Q: What does r²SCAN+rVV10 give for the etch step (*O)3Si(OH) + COF2(g) → (*O)3SiF + COF(OH)(g) (COF2 replacing OH) on OH-terminated α-cristobalite SiO2(101) (4.9 single silanols/nm²) (1.63 nm^2 surface supercell) (remark: not checked against measurements)?
A: The E_ads of the reactant prior to reaction (more negative = stronger binding) is -0.46 eV, the ΔE_rxn (separated reactants → separated products) is -0.72 eV, the reaction energy from the separated reactants to the adsorbed products, before desorption is -1.48 eV and the E_des of the gaseous product is 0.76 eV.

Q: What does RPBE//r²SCAN+rVV10 give for the etch step (*Si)SiH2Cl + HCl(g) → *SiH + SiH2Cl2(g) (HCl breaking the last Si-Si back bond) on Si(111) with a monolayer of H (one on each outermost Si atom) (supercell cross-section 1.15 nm²) (remark: not checked against measurements)?
A: The E_ads = E(surface + reactant) − E(surface) − E(reactant) is 0.02 eV, the ΔE (separated reactants → separated products) is -0.87 eV, the reaction energy from separated reactants to adsorbed products is -0.71 eV and the desorption energy of the gas-phase product is -0.17 eV.

Q: What does r²SCAN+rVV10 give for the reaction SiHCl3(g) → SiHCl2* + Cl* (dissociative adsorption) at the two atoms of one dimer (bare Si and bare Si) on otherwise hydrogen-covered Si0.5Ge0.5(001)-(2×1) surface, epitaxially strained to the Si lattice parameter (−2.0%) (periodic surface cell, 2.36 nm²) (remark: not checked against measurements; one random arrangement of the alloy)?
A: The adsorption energy before reaction, E(adsorbed) − E(separated) is -0.41 eV and the energy of reaction, from isolated reactants to product is -2.42 eV.

Task: estimate the r²SCAN+rVV10 result for the reaction SiH2Cl2(g) → SiH2Cl* + Cl* (dissociative adsorption; the two halves go to facing atoms of two dimer rows) at whichever two nearby dimer atoms give the lowest path (bare Ge and bare Ge) on clean Ge(001)-2×1, strained by +1.5% in its plane (2.64 nm² cell) (remark: not checked against measurements).
Answer: adsorption energy before reaction, E(adsorbed) − E(separated) -0.55 eV, energy of reaction, from isolated reactants to product -1.20 eV and reaction energy for the lowest-energy site found, from separated reactants to product -1.56 eV

Task: estimate the rev-vdW-DF2//r²SCAN+rVV10 result for the ligand transfer F* + AlCl(CH3)2 → Cl* + AlF(CH3)2, which hands Cl to a top Hf atom (originally bonded to 5 F and 3 O) on surface-fluorinated monoclinic HfO2(-111) (F coverage: 18.3 atoms/nm²) (1.31 nm^2 surface supercell) (remark: not checked against measurements; the starting site has a lower form; the surface is metastable, as it has a lower form).
Answer: E_ads of the reactant prior to reaction (more negative = stronger binding) -1.16 eV and reaction energy from the separated reactants to the adsorbed products, before desorption -0.73 eV

Q: What does RPBE//r²SCAN+rVV10 give for the reaction CH4(g) + H* → CH3* + H2(g) (exchange with a surface group; the two bonds swap partners) at a surface C atom at a step's edge on H-terminated 4H-SiC(0001) with bilayer steps (periodic surface cell, 2.62 nm²) (remark: not checked against measurements)?
A: The adsorption energy before reaction, E(adsorbed) − E(separated) is 0.07 eV and the ΔE_rxn from the separated reactants to the separated products is 1.54 eV.